PdSn, (110) film, about 10 Å thick, with Ge for the outermost Sn by GGA-PBEsol -> DOS within ~0.2 eV of EF 0.376 states/eV per atom
V in Pm-3n, (001) slab, 6.5 Å thick film by DFT-LDA -> DOS within ~0.2 eV of EF 1.682 states/eV per atom